Calculated properties

Task: estimate the DD-PBE0 + transition-state theory with r²SCAN prefactors result for interstitial O in amorphous Ga-Zn oxide (Ga:Zn = 2:1) (mean over sites) (remark: a learned potential made the glass; not checked against measurements; a lower hop is often missed).
Answer: log10(rate/s⁻¹) of the lowest-barrier onward hop of the spare oxide ion, q = -2, T = 100 °C -0.3, log10(rate/s⁻¹) of the lowest-barrier onward hop of the spare oxide ion, q = -2, T = 250 °C 3.6 and log10(rate/s⁻¹) of the lowest-barrier onward hop of the spare oxide ion, q = -2, T = 400 °C 5.7

Q: What does HSE06 + transition-state theory with r²SCAN prefactors give for Cl_O in a-InGaZnO4 (cooling rate 270 K/ps) (mean over sites) (remark: a learned potential made the glass; not checked against measurements; a lower hop is often missed; one hop doesn't show how mobile it is)?
A: The lg of the lowest-barrier Cl migration-hop rate in s⁻¹, charge +1, at 100 °C is -11.2, the lg of the lowest-barrier Cl migration-hop rate in s⁻¹, charge +1, at 250 °C is -4.2 and the lg of the lowest-barrier Cl migration-hop rate in s⁻¹, charge +1, at 400 °C is -0.3.

Task: estimate the r²SCAN + transition-state theory result for interstitial F in amorphous Ga2O3 (mean over sites) (remark: a learned potential made the glass; not checked against measurements; a lower hop is often missed; one hop doesn't show how mobile it is).
Answer: lg of the lowest-barrier F migration-hop rate in s⁻¹, charge -1, at 100 °C -0.8, lg of the lowest-barrier F migration-hop rate in s⁻¹, charge -1, at 250 °C 3.1 and lg of the lowest-barrier F migration-hop rate in s⁻¹, charge -1, at 400 °C 5.3

Task: estimate the r²SCAN + transition-state theory result for H at an interstitial site in amorphous In-Zn oxide (In:Zn = 1:1 at. ratio) (mean over sites) (remark: a learned potential made the glass; not checked against measurements; leaves out hops that are too fast for the theory, which lowers the mean).
Answer: lg(k/s⁻¹) of the lowest-barrier H⁺ hop to a different O at 400 °C, charge state +1 8.3

Task: estimate the HSE06 + transition-state theory with r²SCAN prefactors result for oxygen vacancy (V_O) in amorphous indium gallium zinc oxide with In:Ga:Zn = 2:1:3 (mean over sites) (remark: a learned potential made the glass; not checked against measurements).
Answer: log10 rate constant (s⁻¹) at 100 °C for the lowest-barrier vacancy migration step, q = +2 4.5 and log10 rate constant (s⁻¹) at 250 °C for the lowest-barrier vacancy migration step, q = +2 6.9

Q: What does DD-PBE0 + transition-state theory with r²SCAN prefactors give for interstitial F in amorphous In-Ga-Zn oxide (In:Ga:Zn = 3:1:2) (mean over sites) (remark: a learned potential made the glass; not checked against measurements; a lower hop is often missed; one hop doesn't show how mobile it is)?
A: The lg of the lowest-barrier F migration-hop rate in s⁻¹, charge -1, at 100 °C is -1.0, the lg of the lowest-barrier F migration-hop rate in s⁻¹, charge -1, at 250 °C is 3.0 and the lg of the lowest-barrier F migration-hop rate in s⁻¹, charge -1, at 400 °C is 5.2.

Q: What does HSE06 + transition-state theory with r²SCAN prefactors give for O-site vacancy in 5:1 In:Sc amorphous oxide (cation atomic ratio) (mean over sites) (remark: a learned potential made the glass; not checked against measurements)?
A: The log10 rate constant (s⁻¹) at 100 °C for the lowest-barrier vacancy migration step, q = +2 is 4.7, the log10 rate constant (s⁻¹) at 250 °C for the lowest-barrier vacancy migration step, q = +2 is 7.1 and the log10 rate constant (s⁻¹) at 400 °C for the lowest-barrier vacancy migration step, q = +2 is 8.4.

Task: estimate the HSE06 + transition-state theory with r²SCAN prefactors result for an interstitial O2 molecule in 2:1:2 amorphous In-Ga-Zn oxide (ratio In:Ga:Zn) (mean over sites beside voids) (remark: a learned potential made the glass; not checked against measurements; it may sooner change its charge at most sites; a lower hop is often missed; one hop doesn't show how mobile it is).
Answer: log10 of the per-second rate of O2 relocation over the lowest barrier, 0 charge state, 100 °C -6.3, log10 of the per-second rate of O2 relocation over the lowest barrier, 0 charge state, 250 °C -1.1 and log10 of the per-second rate of O2 relocation over the lowest barrier, 0 charge state, 400 °C 1.8

Task: estimate the HISS + transition-state theory with r²SCAN prefactors result for interstitial H in amorphous In-Ga-Zn oxide (In:Ga:Zn = 1:2:1) (mean over sites) (remark: a learned potential made the glass; not checked against measurements; leaves out hops that are too fast for the theory, which lowers the mean).
Answer: lg(k/s⁻¹) of the lowest-barrier H⁺ hop to a different O at 400 °C, charge state +1 6.9

Q: What does HISS + transition-state theory with r²SCAN prefactors give for interstitial O in a non-crystalline In-Ga-Zn mixed oxide (In:Ga:Zn = 2:1:1 by moles of metal) (mean over sites) (remark: a learned potential made the glass; not checked against measurements; it may sooner change its charge at most sites; a lower hop is often missed)?
A: The log10 ν for the lowest-barrier O–O bond handover to another pair of O, ν in s⁻¹, q = 0, at 100 °C is -9.8, the log10 ν for the lowest-barrier O–O bond handover to another pair of O, ν in s⁻¹, q = 0, at 250 °C is -3.3 and the log10 ν for the lowest-barrier O–O bond handover to another pair of O, ν in s⁻¹, q = 0, at 400 °C is 0.4.

Q: What does r²SCAN + transition-state theory give for an interstitial N2 molecule in 1:3:2 amorphous In-Ga-Zn oxide (ratio In:Ga:Zn) (mean over sites beside voids) (remark: a learned potential made the glass; not checked against measurements; a lower hop is often missed; one hop doesn't show how mobile it is)?
A: The log10 of the per-second rate of N2 relocation over the lowest barrier, 0 charge state, 100 °C is -12.9, the log10 of the per-second rate of N2 relocation over the lowest barrier, 0 charge state, 250 °C is -5.6 and the log10 of the per-second rate of N2 relocation over the lowest barrier, 0 charge state, 400 °C is -1.5.

Q: What does HSE06 + transition-state theory with r²SCAN prefactors give for Cl occupying the oxygen site in amorphous 2:2:1 In-Ga-Zn oxide (mean over sites) (remark: a learned potential made the glass; not checked against measurements; a lower hop is often missed; one hop doesn't show how mobile it is)?
A: The lg of the lowest-barrier Cl migration-hop rate in s⁻¹, charge +1, at 100 °C is -2.5, the lg of the lowest-barrier Cl migration-hop rate in s⁻¹, charge +1, at 250 °C is 2.1 and the lg of the lowest-barrier Cl migration-hop rate in s⁻¹, charge +1, at 400 °C is 4.6.

Q: What does HSE06 + transition-state theory with r²SCAN prefactors give for interstitial Cl in amorphous Ga-Zn oxide (Ga:Zn = 1:1) (mean over sites) (remark: a learned potential made the glass; not checked against measurements; a lower hop is often missed; one hop doesn't show how mobile it is)?
A: The lg of the lowest-barrier Cl migration-hop rate in s⁻¹, charge -1, at 100 °C is -5.5, the lg of the lowest-barrier Cl migration-hop rate in s⁻¹, charge -1, at 250 °C is -0.2 and the lg of the lowest-barrier Cl migration-hop rate in s⁻¹, charge -1, at 400 °C is 2.6.

Task: estimate the DD-PBE0 + transition-state theory with r²SCAN prefactors result for an interstitial H2 molecule in amorphous In-Ga-Zn oxide (In:Ga:Zn = 1:1:2) (mean over sites beside voids) (remark: a learned potential made the glass; not checked against measurements).
Answer: log10 of the per-second rate of H2 relocation over the lowest barrier, 0 charge state, 100 °C -0.1

Q: What does HISS + transition-state theory with r²SCAN prefactors give for an O vacancy holding two H in amorphous In-Ga-Zn oxide (In:Ga:Zn = 1:1:4) (mean over sites) (remark: a learned potential made the glass; not checked against measurements)?
A: The log10 of the lowest-barrier hop rate per second, two H on metals → one H on metal + hydroxyl, charge 0, 100 °C is -9.1, the log10 of the lowest-barrier hop rate per second, two H on metals → one H on metal + hydroxyl, charge 0, 250 °C is -2.8 and the log10 of the lowest-barrier hop rate per second, two H on metals → one H on metal + hydroxyl, charge 0, 400 °C is 0.7.